GGA-PBEsol run on ordered In0.5Al0.25Ga0.25As in Pm (remark: doubtful: the gap is so narrow that the bands may be inverted) finished: electron effective mass m* = 0.02 m₀
DFT-LDA run on BaHgO2 in R-3m, [1-100] axis strained uniaxially by +0.8% finished: electron effective mass m* = 0.54 m₀
GGA-PBE run on Ge5SiN8 in F-43m, -1% biaxial strain in the (001) plane finished: electron effective mass m* = 0.38 m₀
r2SCAN meta-GGA run on Sr3Sn2O7 in I4/mmm finished: electron effective mass m* = 0.34 m₀
rSCAN run on ordered Ge1.5Sn1.5N4 in R-3m, biaxially strained by +2% in the (11-20) plane finished: electron effective mass m* = 0.13 m₀
GGA-PBE run on NaLaSn2O6 in P4/mmm finished: electron effective mass m* = 0.20 m₀
PW91 run on ordered LiCl0.8Br0.2 in I4/mmm, under 16 GPa finished: electron effective mass m* = 0.41 m₀
optB88-vdW run on ordered In0.5Ga0.5AlO3 in R3, [11-20] axis strained uniaxially by +1.5% finished: electron effective mass m* = 0.30 m₀
GGA-PBE run on Ag3BrI2 in P-3m1 finished: electron effective mass m* = 0.17 m₀
WC run on CuAlNF in P3m1 finished: electron effective mass m* = 0.48 m₀
GGA-PBE run on ordered MgGe0.5Si0.5O3 in Cc finished: electron effective mass m* = 0.44 m₀
GGA-PBEsol run on wurtzite MgTe in P6_3mc finished: electron effective mass m* = 0.16 m₀
rVV10 run on Sr2HfSnO6 in P4/mmm finished: electron effective mass m* = 0.31 m₀
GFN1-xTB (tight binding) run on Ti3SiO8 in C2/m, (001) biaxial strain, ε_∥ = +1.6%, ε_⊥ = 0 (remark: doubtful) finished: electron effective mass m* = 1.63 m₀
revPBE run on ScGaAlN3 in I4mm, biaxially strained by -2% in the (001) plane (remark: doubtful) finished: electron effective mass m* = 0.25 m₀
LAK run on CdSnO3 in C2/m, -2% biaxial strain in the (001) plane finished: electron effective mass m* = 0.22 m₀